| compound | symmetry | system | theory | theoretical occupied-unoccupied gap [eV] |
|---|---|---|---|---|
| Ga4SnSb2Te | I-42m | P substituting for Te (P_Te), 1 in 4 | DFT (LDA) | 0.000 |